Computed values

CrAl12, slab model of the (001) surface, ca. 8 Å thick, outermost aluminum exchanged for silicon
functional: HSE06
average DOS within approximately ±0.2 eV of the Fermi level: 0.418 states/eV per atom

FeRhCu2(100) surface [I-4m2], film 5.5 angstroms in thickness
functional: PBEsol
average DOS within approximately ±0.2 eV of the Fermi level: 0.844 states/eV per atom
spin polarisation in the vicinity of the Fermi level: -54.74 %
highest spin magnetic moment among all atomic sites: 3.159 μB

Sr2AuCu [P2_1/m], La replacing Sr (next to 3 Au and 4 Cu), 1 of 16 replaced
functional: r²SCAN
average DOS within approximately ±0.4 eV of the Fermi level: 0.546 states/eV per atom

Tl2HgSe2(010) surface [Pbam], film 17.1 angstroms in thickness
functional: rev-vdW-DF2
remark: doubtful: it includes the strain energy of another functional's geometry
γ_surf: 0.37 J m-2

AgH3NBr [P21/m], (010) surface, 8.9 Å film
functional: PBEsol
electron affinity: 2.74 eV

AgAlSTe [Cc]
functional: WC
average volume per atom: 25.0 Å³ per atom

VAu8(001) surface [I4/mmm], film 4.0 angstroms in thickness
functional: HSE12s
remark: not the ground state; doubtful
spin polarisation in the vicinity of the Fermi level: -25.30 %

rock-salt ScAs [Fm-3m]
functional: HSE06
average DOS within approximately ±0.2 eV of the Fermi level: 0.084 states/eV per atom

rock-salt ZnO [Fm-3m], Ca replacing Zn, 1 of 27 replaced
functional: r²SCAN
calculated largest spacing between adjacent energy levels near the Fermi level: 1.659 eV
calculated E_gap (HOMO-LUMO): 1.659 eV
expt.: undoped ZnO (P63mc): band gap = 3.34 eV

1T'-TaTe2 [C2/m], Se substituting for Te (site 3 of 3), 1 in 18
functional: rev-vdW-DF2
average DOS within approximately ±0.4 eV of the Fermi level: 0.405 states/eV per atom

TaCu2 [P6/mmm], (11-20) surface, 4.2 Å film
functional: HSE06
calculated bandgap energy: 0.00 eV

Mg2Sn2GeO8 [C2/m], neutral O vacancy (next to 1 Ge), 26-atom cell
functional: LC-ωPBE
calculated largest spacing between adjacent energy levels near the Fermi level: 7.466 eV
calculated E_gap (HOMO-LUMO): 7.466 eV

CsNaMgO2 [C2/c]
functional: HSE06
average volume per atom: 16.9 Å³ per atom

Hg4Zn3Se2Te5 [Cm], In replacing Hg (site 3 of 4), 1 of 12 replaced
functional: HSE06
calculated E_gap (HOMO-LUMO): 0.000 eV

Ag3Cu2Al5 [Cm], Zn substituting for Al (next to 1 Ag, 6 Al and 5 Cu), 1 in 15
functional: PBEsol
average DOS within approximately ±0.4 eV of the Fermi level: 0.246 states/eV per atom

RhSb3S8 [R-3m]
functional: rMS-RPBEl
average DOS within approximately ±0.4 eV of the Fermi level: 0.412 states/eV per atom

Mg4NbRh5 [P4/mmm]
functional: r²SCAN
average DOS within approximately ±0.4 eV of the Fermi level: 0.529 states/eV per atom

YSc5SiSe3S2 [Cm]
functional: N12
calculated bandgap energy: 0.00 eV

Fr4OCl2 [I4/mmm], F replacing O, 1 of 5 replaced
functional: PBEsol
remark: doubtful: the moment doesn't fit the electron count, so bands are partly filled on this k-mesh
total spin moment m_s of the cell: 0.750 μB
highest spin magnetic moment among all atomic sites: 0.007 μB

FeIr5 [Cm]
functional: PBEsol
lowest zone-center optical phonon frequency (negative if imaginary): 91.45 cm⁻¹

SrMnF6 [R-3m], (11-20) surface, 10.7 Å film
functional: PBEsol+U
highest spin magnetic moment among all atomic sites: 2.843 μB

ordered Ba0.5Sr0.5ZnO2 [Amm2]
functional: SevenNet-0 (machine-learned potential)
Γ-point frequency of the computational cell's topmost phonon branch: 596.9 cm⁻¹

Cd3Hg3S2Se4 [P1]
functional: r²SCAN
calculated bandgap energy: 0.27 eV

ZnSe(100) surface [Pmmn], film 4.0 angstroms in thickness
functional: r²SCAN
γ_surf: 0.30 J m-2
expt.: ZnSe (F-43m): surface energy = 0.6 J/m² ((110) face, fracture energy, fracture experiments)